| Formula | System | Functional | Remark | In 1s XPS binding energy shift (initial-state approximation) referenced to the mean of all In sites in the defect-free film [eV] | In 1s binding energy shift without final-state effects, relative to the same atom in the absence of the defect [eV] |
|---|---|---|---|---|---|
| In-Ga-O in the amorphous phase (In:Ga at. ratio 2:1) | In atom (bonded to 6 O; 3.37 Å from the defect) at an O vacancy (charge +2; the missing O was bonded to 2 In and 1 Ga; nearest metals Ga at 2.0 Å, In at 2.0 Å, In at 2.5 Å, In at 3.4 Å and In at 3.4 Å) | r2SCAN | not checked against measurements; a learned potential made the glass; without the cell's charged background, about 0.2 eV higher per unit of positive charge; with the core hole its sign may differ | -0.38 | -0.15 |
| non-crystalline In–Ga–Zn oxide with [In]:[Ga]:[Zn] = 4:1:1 | In atom (bonded to 5 O; to 6 O without the defect; 2.55 Å from the defect) at an O vacancy (charge +2; the missing O was bonded to 3 In and 2 Zn; nearest metals In at 2.3 Å, Zn at 2.5 Å, In at 2.5 Å, Zn at 2.5 Å and In at 2.6 Å) | r2SCAN | not checked against measurements; a learned potential made the glass; includes a lasting rearrangement of the glass; without the cell's charged background, about 0.2 eV higher per unit of positive charge; with the core hole its sign may differ | 0.48 | 0.49 |
| In-Ga-O in the amorphous phase (In:Ga at. ratio 1:2) | In atom (bonded to 7 O; 3.54 Å from the defect) at an O vacancy holding one H (charge -1; as H on metal; the missing O was bonded to 2 Ga; nearest metals Ga at 1.4 Å, Ga at 1.7 Å, Ga at 2.6 Å, In at 2.9 Å and In at 3.5 Å) | r2SCAN | not checked against measurements; a learned potential made the glass; metals trap two of the electrons, and in HSE06 such forms are almost never as stable as charge +1; without the cell's charged background, about 0.2 eV higher per unit of positive charge; with the core hole its sign may differ | -0.25 | -0.14 |
| amorphous In-Zn oxide (In:Zn = 5:1) | In atom (bonded to 5 O; 3.85 Å from the defect) at an O vacancy (charge +2; the missing O was bonded to 1 In and 2 Zn; nearest metals In at 2.2 Å, Zn at 2.3 Å, Zn at 2.5 Å, In at 3.2 Å and In at 3.7 Å) | r2SCAN | not checked against measurements; a learned potential made the glass; without the cell's charged background, about 0.2 eV higher per unit of positive charge; with the core hole its sign may differ | 0.18 | 0.16 |